Calculated properties

DFT-r2SCAN predicts that As1 Ga1 In2 P2 (space group P4mm) (remark: doubtful: it includes the strain energy of another functional's geometry) has an enthalpy of mixing ΔH_mix from the P4mm end members In3AsP2 and Ga3AsP2 of 46.58 meV atom⁻¹.